## tetragonal Na4NpSe5 (I4/m)
r²SCAN+rVV10 results
cell volume per atom: 25 A^3/atom

## tetragonal NbPt5Al (P4/mmm)
r²SCAN results
cell volume per atom: 16 A^3/atom

## C28H36N2 (P-1)
r²SCAN+rVV10 results
cell volume per atom: 9 A^3/atom

## tetragonal SrCa2YPd (P4/mmm)
r²SCAN results
cell volume per atom: 37 A^3/atom

## YScI6 (C2)
r²SCAN+rVV10 results
cell volume per atom: 40 A^3/atom

## tetragonal ordered Sr0.25Ca0.75Mg (P4/mmm)
r²SCAN results
cell volume per atom: 33 A^3/atom

## Li2PtS2 (Immm)
r²SCAN results
cell volume per atom: 17 A^3/atom

## tetragonal LaFeCoAs2 (I-4m2)
r²SCAN results
cell volume per atom: 18 A^3/atom

## tetragonal Fr4NaBr5 (I4)
r²SCAN+rVV10 results
cell volume per atom: 45 A^3/atom

## hexagonal LaNiSbH2 (P6_3/mmc)
r²SCAN results
cell volume per atom: 15 A^3/atom

## TaPtGe (Pnma)
r²SCAN results
cell volume per atom: 16 A^3/atom

## orthorhombic Pt3Zn2Al (Cmmm)
r²SCAN results
cell volume per atom: 14 A^3/atom

## tetragonal BaLa4Ag5 (P4/mmm)
r²SCAN results
cell volume per atom: 29 A^3/atom

## tetragonal La2PdGa4Al3 (P-4m2)
r²SCAN results
cell volume per atom: 20 A^3/atom

## hexagonal IrO3 (P6_322)
r²SCAN results
cell volume per atom: 10 A^3/atom

## triclinic MnGa2Se3S (P1)
r²SCAN results
cell volume per atom: 24 A^3/atom